Calculated properties

formula & symmetry & theory & result \\
\hline
Ag$_{2}$MgF$_{8}$ & P2$_{1}$/c & r²SCAN & elastic tensor component C$_{11}$ 72.6 GPa; elastic tensor component C$_{12}$ 14.3 GPa; elastic tensor component C$_{13}$ 28.5 GPa; elastic tensor component C$_{22}$ 44.3 GPa; elastic tensor component C$_{23}$ 17.4 GPa; elastic tensor component C$_{33}$ 74.0 GPa \\
C$_{10}$H$_{22}$Cl$_{6}$Ga$_{2}$Se$_{2}$ & P$\bar{1}$ & r2SCAN+rVV10 & elastic tensor component C$_{11}$ 14.5 GPa; elastic tensor component C$_{12}$ 8.8 GPa; elastic tensor component C$_{13}$ 7.4 GPa; elastic tensor component C$_{22}$ 20.0 GPa; elastic tensor component C$_{23}$ 6.4 GPa; elastic tensor component C$_{33}$ 24.1 GPa \\
C7H6N4NiS2 & P21/c & r2SCAN+rVV10 & elastic tensor component C$_{44}$ 4.2 GPa; elastic tensor component C$_{55}$ 5.7 GPa; elastic tensor component C$_{66}$ 1.3 GPa; elastic tensor component C$_{15}$ -0.2 GPa; elastic tensor component C$_{25}$ -1.0 GPa; elastic tensor component C$_{35}$ -1.3 GPa \\
C13H13F3O2 & P-1 & r2SCAN+rVV10 & elastic tensor component C$_{45}$ -0.5 GPa; elastic tensor component C$_{46}$ -0.7 GPa; elastic tensor component C$_{56}$ 1.3 GPa \\
Ca$_{2}$Cu$_{7}$Zn$_{3}$ & P2/m & r²SCAN & elastic tensor component C$_{11}$ 133 GPa; elastic tensor component C$_{12}$ 79.7 GPa; elastic tensor component C$_{13}$ 57.0 GPa; elastic tensor component C$_{22}$ 165 GPa; elastic tensor component C$_{23}$ 71.4 GPa; elastic tensor component C$_{33}$ 137 GPa \\
V$_{6}$CrRu & Cmmm & r²SCAN & elastic tensor component C$_{44}$ 98.6 GPa; elastic tensor component C$_{55}$ 32.5 GPa; elastic tensor component C$_{66}$ 18.7 GPa \\
CaAuSi$_{2}$ & P2$_{1}$/m & r²SCAN & elastic tensor component C$_{46}$ -1.9 GPa \\
La$_{8}$NiAg$_{2}$ & C2/m & r²SCAN & elastic tensor component C$_{11}$ 51.8 GPa; elastic tensor component C$_{12}$ 26.8 GPa; elastic tensor component C$_{13}$ 29.1 GPa; elastic tensor component C$_{22}$ 50.2 GPa; elastic tensor component C$_{23}$ 32.4 GPa; elastic tensor component C$_{33}$ 50.5 GPa \\
GeIrSe & P21/c & r²SCAN & elastic tensor component C$_{11}$ 249 GPa; elastic tensor component C$_{12}$ 77.6 GPa; elastic tensor component C$_{13}$ 81.9 GPa; elastic tensor component C$_{22}$ 321 GPa; elastic tensor component C$_{23}$ 80.4 GPa; elastic tensor component C$_{33}$ 266 GPa \\
YAu2Al2 & I4/mmm & r²SCAN & elastic tensor component C$_{11}$ 141 GPa; elastic tensor component C$_{12}$ 87.1 GPa; elastic tensor component C$_{13}$ 102 GPa; elastic tensor component C$_{33}$ 154 GPa; elastic tensor component C$_{44}$ 43.3 GPa; elastic tensor component C$_{66}$ 41.3 GPa \\
SrTe$_{3}$O$_{8}$ & P4$_{2}$/m & r²SCAN & elastic tensor component C$_{16}$ -8.0 GPa \\
Cu$_{3}$Nb$_{2}$O$_{8}$ & P$\bar{1}$ & r²SCAN & elastic tensor component C$_{45}$ -0.8 GPa; elastic tensor component C$_{46}$ -20.3 GPa; elastic tensor component C$_{56}$ 5.6 GPa \\
wolframite-type nickel(II) molybdate & - & r2SCAN+U & elastic tensor component C$_{46}$ 42.9 GPa \\
Rh2VGa & I4/mmm & r²SCAN & elastic tensor component C$_{11}$ 298 GPa; elastic tensor component C$_{12}$ 191 GPa; elastic tensor component C$_{13}$ 188 GPa; elastic tensor component C$_{33}$ 327 GPa; elastic tensor component C$_{44}$ 102 GPa; elastic tensor component C$_{66}$ 156 GPa \\
NbCo$_{4}$B$_{2}$ & Cmmm & r²SCAN & elastic tensor component C$_{44}$ 174 GPa; elastic tensor component C$_{55}$ 215 GPa; elastic tensor component C$_{66}$ 184 GPa \\
Ti$_{3}$Ir$_{2}$CuGaAl$_{2}$ & Amm2 & r²SCAN & elastic tensor component C$_{11}$ 266 GPa; elastic tensor component C$_{12}$ 125 GPa; elastic tensor component C$_{13}$ 114 GPa; elastic tensor component C$_{22}$ 297 GPa; elastic tensor component C$_{23}$ 129 GPa; elastic tensor component C$_{33}$ 308 GPa \\
Ba$_{3}$Al$_{3}$P$_{5}$ & R$\bar{3}$c & r2SCAN+rVV10 & elastic tensor component C$_{11}$ 69.4 GPa; elastic tensor component C$_{12}$ 36.5 GPa; elastic tensor component C$_{13}$ 27.4 GPa; elastic tensor component C$_{33}$ 84.9 GPa; elastic tensor component C$_{44}$ 31.7 GPa; elastic tensor component C$_{14}$ -2.9 GPa \\
Ca$_{5}$Ni$_{2}$As & I4/mcm & r²SCAN & elastic tensor component C$_{11}$ 75.9 GPa; elastic tensor component C$_{12}$ 25.2 GPa; elastic tensor component C$_{13}$ 30.6 GPa; elastic tensor component C$_{33}$ 48.6 GPa; elastic tensor component C$_{44}$ 26.8 GPa; elastic tensor component C$_{66}$ 22.9 GPa \\
Au$_{3}$In$_{2}$Ga & Cmcm & r²SCAN & elastic tensor component C$_{11}$ 96.4 GPa; elastic tensor component C$_{12}$ 78.4 GPa; elastic tensor component C$_{13}$ 67.3 GPa; elastic tensor component C$_{22}$ 110 GPa; elastic tensor component C$_{23}$ 91.4 GPa; elastic tensor component C$_{33}$ 134 GPa \\
Ni$_{3}$RuSi$_{2}$ & Pmc2$_{1}$ & r²SCAN & elastic tensor component C$_{11}$ 352 GPa; elastic tensor component C$_{12}$ 177 GPa; elastic tensor component C$_{13}$ 190 GPa; elastic tensor component C$_{22}$ 379 GPa; elastic tensor component C$_{23}$ 180 GPa; elastic tensor component C$_{33}$ 292 GPa \\
SrMg$_{2}$Sb$_{2}$ & P$\bar{3}$m1 & r2SCAN+rVV10 & elastic tensor component C$_{11}$ 84.7 GPa; elastic tensor component C$_{12}$ 26.1 GPa; elastic tensor component C$_{13}$ 22.3 GPa; elastic tensor component C$_{33}$ 74.6 GPa; elastic tensor component C$_{44}$ 31.9 GPa; elastic tensor component C$_{14}$ 6.0 GPa \\
Ba$_{4}$AuIn$_{3}$ & P4/mmm & r²SCAN & elastic tensor component C$_{11}$ 39.9 GPa; elastic tensor component C$_{12}$ 17.9 GPa; elastic tensor component C$_{13}$ 18.9 GPa; elastic tensor component C$_{33}$ 36.6 GPa; elastic tensor component C$_{44}$ 16.0 GPa; elastic tensor component C$_{66}$ 22.2 GPa \\
Zr$_{3}$V$_{4}$Fe$_{2}$ & P$\bar{1}$ & r²SCAN & elastic tensor component C$_{44}$ 49.3 GPa; elastic tensor component C$_{55}$ 45.9 GPa; elastic tensor component C$_{66}$ 36.3 GPa; elastic tensor component C$_{14}$ -6.2 GPa; elastic tensor component C$_{15}$ 10.6 GPa; elastic tensor component C$_{16}$ -12.3 GPa \\
Pd$_{3}$Pt$_{3}$In$_{2}$ & Pmmm & r²SCAN & elastic tensor component C$_{11}$ 227 GPa; elastic tensor component C$_{12}$ 177 GPa; elastic tensor component C$_{13}$ 168 GPa; elastic tensor component C$_{22}$ 232 GPa; elastic tensor component C$_{23}$ 160 GPa; elastic tensor component C$_{33}$ 229 GPa \\
ScZnIn$_{2}$ & P4/mmm & r²SCAN & elastic tensor component C$_{11}$ 134 GPa; elastic tensor component C$_{12}$ 46.1 GPa; elastic tensor component C$_{13}$ 44.7 GPa; elastic tensor component C$_{33}$ 135 GPa; elastic tensor component C$_{44}$ 49.9 GPa; elastic tensor component C$_{66}$ 51.4 GPa \\
In2GaVO6 & R3 & r2SCAN+U & elastic tensor component C$_{15}$ -9.1 GPa \\
Pd$_{2}$Ag$_{3}$Au & Cmmm & r²SCAN & elastic tensor component C$_{44}$ 61.9 GPa; elastic tensor component C$_{55}$ 58.1 GPa; elastic tensor component C$_{66}$ 46.1 GPa \\
ZrPt$_{5}$Sb & P4/mmm & r²SCAN & elastic tensor component C$_{11}$ 258 GPa; elastic tensor component C$_{12}$ 175 GPa; elastic tensor component C$_{13}$ 148 GPa; elastic tensor component C$_{33}$ 269 GPa; elastic tensor component C$_{44}$ 38.0 GPa; elastic tensor component C$_{66}$ 108 GPa \\
Cd2CP2O6Cl2·5H2O & P-1 & r2SCAN+rVV10 & elastic tensor component C$_{24}$ 4.9 GPa; elastic tensor component C$_{25}$ 0.1 GPa; elastic tensor component C$_{26}$ 13.1 GPa; elastic tensor component C$_{34}$ -0.3 GPa; elastic tensor component C$_{35}$ -0.6 GPa; elastic tensor component C$_{36}$ -0.4 GPa \\
Ta$_{2}$NiSe$_{4}$S$_{2}$ & C2/m & r2SCAN+rVV10 & elastic tensor component C$_{46}$ -3.0 GPa \\
Ca$_{3}$Ag$_{3}$Zn$_{8}$ & Immm & r²SCAN & elastic tensor component C$_{11}$ 108 GPa; elastic tensor component C$_{12}$ 49.9 GPa; elastic tensor component C$_{13}$ 42.5 GPa; elastic tensor component C$_{22}$ 84.8 GPa; elastic tensor component C$_{23}$ 51.8 GPa; elastic tensor component C$_{33}$ 106 GPa \\
CuMn2Fe3(PO4)6 & P1 & r2SCAN+U & elastic tensor component C$_{45}$ 8.9 GPa; elastic tensor component C$_{46}$ 1.6 GPa; elastic tensor component C$_{56}$ -13.2 GPa \\